Task: estimate the rMS-RPBEl result for the (10-10) surface of Y3NiCu2Al3 [P-62m] (18.0 Å film) (remark: doubtful: it includes the strain energy of another functional's geometry).
Answer: specific surface energy 1.4 J m-2

Task: estimate the PBEsol result for Sr3Ag3Zn7Ga [P1] (close pair) (remark: doubtful: the reference from which the result counts may be unsound).
Answer: pair interaction energy E_int (negative values indicate attraction) 0.035 eV

Q: What does HISS give for the (1 1 0) surface of Ba4CaAg [P4/mmm, No. 123] (film thickness 11.6 Å) (remark: doubtful: it includes the strain energy of another functional's geometry)?
A: The specific surface energy is 0.3 J m-2.

Task: estimate the r2SCAN result for the (1 0 1) surface of CaZn [Pm-3m, No. 221] (film thickness 10.2 Å).
Answer: mean nearest-neighbour distance 3.023 Å, film thickness t from the outermost nuclear positions 7.981 Å and closest atom–atom distance 3.007 Å

Task: estimate the r2SCAN+SOC result for the (1 0 1) surface of TaPt4 [I4/m, No. 87] (film thickness 13.3 Å) (remark: doubtful: it includes the strain energy of another functional's geometry).
Answer: specific surface energy 2.4 J m-2

Q: What does HSE06 give for a neutral oxygen monovacancy (site 1 of 4) in MgZrTa2O8 [P2, No. 3] (24-atom supercell, referenced to the pure elements) (remark: doubtful: it includes the strain energy of another functional's geometry)?
A: The formation enthalpy is 6.8 eV.

Task: estimate the PET-MAD-S 1.6 (machine-learned potential) result for Ba4Pt8As3P [C222, No. 21].
Answer: average volume per atom 28 Å³/atom

Task: estimate the HSE06 result for Zr6PdIn [Pm-3, No. 200].
Answer: N(E) within ~0.4 eV of E_F 0.803 states/eV per atom